First-principles data

dissociation of adsorbed HCOOH to adsorbed HCO and OH on the Mo(321) surface with (CH3)3CN preadsorbed at a coverage of 3.0 nm⁻², cell cross-section 1.67 nm^2 / RPBE//rev-vdW-DF2 (remark: the layer has a lower arrangement that the search missed; counts from the reactant's rearranged layer; the top may be too high, as its layer is in a higher form than the reactant's; the search may have missed a lower arrangement of the layer; any barrier to entering the layer is left out) / TS energy vs. gas-phase reactant: 0.39 eV
the reaction CH3CH2OH* → CH3CHOH* + H* on Ru(0001) precovered with 1.3 cod per nm², 1.59 nm² cell, cod: 1,5-cyclooctadiene / r2SCAN+rVV10//rev-vdW-DF2 (remark: the same calculation in rev-vdW-DF2 missed its lab check on clean surfaces' barriers; any barrier to entering the layer is left out) / TS energy vs. gas-phase reactant: -0.04 eV
the reaction Al(CH3)3* → Al(CH3)2* + CH3* on Al-terminated RuAl(100) precovered with 14.9 F per nm², 1.07 nm² cell / r2SCAN+rVV10//rev-vdW-DF2 (remark: the same calculation in rev-vdW-DF2 missed its lab check on clean surfaces' barriers; the surface itself rearranges; any barrier to entering the layer is left out) / TS energy vs. gas-phase reactant: -0.37 eV
elementary step NH3* → NH2* + H* on EtCp-covered Ir(211) (1.6 EtCp nm⁻²), cell cross-section 1.82 nm^2 / rev-vdW-DF2 (remark: this method missed its lab check on clean surfaces' barriers; any barrier to entering the layer is left out) / TS energy vs. gas-phase reactant: -0.24 eV
reaction Rh(C2H4)2(acac)* → Rh(CH3C(O)CHC(CH2)O)(C2H4)2* + H* on Rh(111) precovered with 1.3 acac per nm², 1.57 nm² cell, acac: acetylacetonate / r2SCAN+rVV10//rev-vdW-DF2 (remark: the same calculation in rev-vdW-DF2 missed its lab check on clean surfaces' barriers; any barrier to entering the layer is left out; the slab's lower magnetic state isn't used) / TS energy vs. gas-phase reactant: -2.46 eV